DFT results

| Formula | Symmetry | Case | Method | Remark | Result | measured |
|---|---|---|---|---|---|---|
| zincblende TaC | - | (110) face, 10.2 Å film | PET-OMat-S (machine-learned potential) | - | surface energy 2.0 J/m2 | TaC (phase not stated): mean surface energy 1.29 J/m² (1373 K) |
| Sr3SeTe2 | P-6m2 | point defect V_Sr^{0} (next to 3 Se and 3 Te), 24-atom cell, from the pure elements | DFT-r2SCAN | - | formation energy 6.4 eV | - |
| YSeH | P-6m2 | point defect V_Se^{0}, 24-atom cell, from the pure elements | PET-OMat-S (machine-learned potential) | - | formation energy 4.2 eV | - |
| GeBiSb3Se7 | P3m1 | point defect Se_Sb^{0} (site 3 of 3), 36-atom cell | optB88-vdW | doubtful: the moment doesn't fit the electron count, so bands are partly filled on this k-mesh | calculated gap between filled and empty levels 0.000 eV | - |
| Zn4SnSiO8 | I-4 | point defect H_i^{0}, 28-atom cell, from the pure elements | DFT-PBEsol | - | formation energy 0.4 eV | - |
| WC-type NbN | P-6m2 | point defect S_N, 12.5% S | DFT-PBEsol | - | lattice constant a 2.986 Å; lattice constant c 2.905 Å; mean distance from the doped site to its 6 nearest neighbours 2.331 Å; change in volume per atom 5.381 % | - |
| LaLuTa2O8 | C2 | point defect Hf_Ta (site 1 of 2), 1 in 4 | DFT-r2SCAN | - | calculated widest gap near the Fermi level 4.342 eV; calculated gap between filled and empty levels 0.000 eV | - |
| WMo3N4 | P-3m1 | neutral O interstitial, 32-atom cell, from the pure elements | DFT-PBE | doubtful: it includes the strain energy of another functional's geometry | formation energy 4.6 eV | - |
| Au2PbP2 | Cmcm | Sn substituting for P, 1 in 12 | DFT-PBEsol | - | density of states within about 0.4 eV of the Fermi level 0.333 states/eV per atom | - |
| MoReS2Te2 | Imm2 | point defect V_Mo^{0}, 24-atom cell, from the pure elements | MACE-MPA-0 (machine-learned potential) | - | formation energy 2.8 eV | - |
| WPb2 | P6222 | (0001) face, 5.1 Å film | DFT-PBE | - | work function 3.8 eV | - |
| GeSi7 | Amm2 | point defect Bi_Ge, 1 in 4 | MACE-MPA-0 (machine-learned potential) | - | substitution energy 1.3 eV | - |
| NbMo3Co8 | P-4m2 | - | MACE-MPA-0 (machine-learned potential) | - | volume 12 Å³/atom | - |
| AuAg3 | P63/mmc | - | RPBE | - | density of states within about 0.2 eV of the Fermi level 0.291 states/eV per atom | - |
| NiSi | Pmmn | (010) face, 4.9 Å film | DFT-PBEsol | - | density of states within about 0.2 eV of the Fermi level 0.537 states/eV per atom | - |
| 4H-SiC | - | point defect N_C (site 1 of 2), 1 in 16 | DFT (LDA) | - | substitution energy -0.7 eV | - |